Simulation summary

Gd₃InO₆ (space group R3̄) was studied in r²SCAN+rVV10, where its formation enthalpy equals -3.30 eV atom⁻¹. the (101) Sc₂Ti₂N₃ surface (space group C2/m) was studied in r2SCAN meta-GGA, where its γ_surf equals 1.44 J m-2.